Calculated properties

Calculations on Y$_3$Se$_2$S (space group Immm, #71) with PBEsol yield a mean distance from Se to its 6 nearest neighbours of 2.855 Å.
Calculations on Pb3Sn2SeSTe3 (space group C2) with PBEsol yield a mean distance from Se to its 6 nearest neighbours of 3.070 Å and a mean distance from S to its 6 nearest neighbours of 2.995 Å.
Calculations on SnGe2Te2Se (space group P1) with PBEsol yield a mean distance from Se to its 6 nearest neighbours of 2.946 Å.
With PBEsol, we obtain for Nb5TeSeS2 (space group Cm) a mean distance from Se to its 6 nearest neighbours of 2.704 Å and a mean distance from Te to its 6 nearest neighbours of 2.838 Å.